DFT results

Crystal & Space group & Method & Frequency of the lowest Γ-point optical mode (negative values denote imaginary frequencies) [cm⁻¹] \\
\hline
W2Nb3C5 & R-3m, rhombohedral & PET-OMAD-S (machine-learned potential) & 48.45 \\